Task: estimate the r2SCAN result for CaYPdGa (F$\bar{4}$3m).
Answer: enthalpy of formation -0.6 eV per atom

Q: What does r2SCAN give for Mg$_{14}$HfZn (P$\bar{6}$m2)?
A: The enthalpy of formation is 0.0 eV per atom.

Task: estimate the r2SCAN result for CoNi$_{4}$Rh$_{4}$ (I4/mmm).
Answer: enthalpy of formation 0.0 eV per atom

Q: What does r2SCAN give for Rb2HfSi3O9 (P63/m)?
A: The enthalpy of formation is -3.1 eV per atom.

Q: What does r2SCAN+U give for Fr2CrH4F10 (P21/c)?
A: The enthalpy of formation is -2.4 eV per atom.

Q: What does r2SCAN give for Na$_{2}$PbV$_{2}$O$_{7}$ (R32)?
A: The enthalpy of formation is -2.2 eV per atom.

Q: What does r2SCAN+rVV10 give for NaLiY$_{2}$Te$_{4}$ (P2/m)?
A: The enthalpy of formation is -1.5 eV per atom.

Task: estimate the r2SCAN+rVV10 result for RbK2TeF (P4/mmm, No. 123).
Answer: enthalpy of formation -1.9 eV per atom

Q: What does r2SCAN+rVV10 give for Na$_{2}$CeInSe$_{4}$ (P2/m)?
A: The enthalpy of formation is -1.4 eV per atom.

Task: estimate the r2SCAN result for Y$_{4}$IrSe$_{2}$S (Imma).
Answer: enthalpy of formation -1.8 eV per atom

Task: estimate the r2SCAN result for TiCo6Ga (P4/mmm).
Answer: enthalpy of formation -0.1 eV per atom

Q: What does r2SCAN give for ScMg$_{2}$ (P6/mmm)?
A: The enthalpy of formation is 0.0 eV per atom.

Task: estimate the r2SCAN result for Pr$_{2}$(CN$_{2}$)$_{3}$ (C2/m).
Answer: enthalpy of formation -0.9 eV per atom

Q: What does r2SCAN give for VCuSb (P4/nmm)?
A: The enthalpy of formation is -0.1 eV per atom.

Task: estimate the r2SCAN result for La$_{2}$PtAu (Amm2).
Answer: enthalpy of formation -1.1 eV per atom

Task: estimate the r2SCAN result for Ta3W2Ru (P4/mmm).
Answer: enthalpy of formation -0.3 eV per atom

Q: What does r2SCAN give for MnAg$_{3}$Au$_{12}$ (P4/mmm)?
A: The enthalpy of formation is -0.1 eV per atom.

Task: estimate the r2SCAN+rVV10 result for C$_{8}$H$_{8}$Cl$_{2}$CoN$_{4}$S$_{2}$ (C2/c).
Answer: enthalpy of formation -0.1 eV per atom

Q: What does r2SCAN give for Na$_{5}$LiO$_{2}$Se (P4/mmm)?
A: The enthalpy of formation is -1.4 eV per atom.

Task: estimate the r2SCAN result for Sr3Cu3Ga (C2/m).
Answer: enthalpy of formation -0.1 eV per atom

Task: estimate the r2SCAN+rVV10 result for Rb$_{3}$GdI$_{4}$Br$_{2}$ (C2).
Answer: enthalpy of formation -1.8 eV per atom

Q: What does r2SCAN give for CoPd4 (I4/mmm)?
A: The enthalpy of formation is 0.0 eV per atom.

Q: What does r2SCAN give for V$_{4}$Cr$_{3}$Ir (P4/mmm)?
A: The enthalpy of formation is -0.2 eV per atom.

Q: What does r2SCAN give for BaMg$_{2}$PtGa (I4mm)?
A: The enthalpy of formation is -0.6 eV per atom.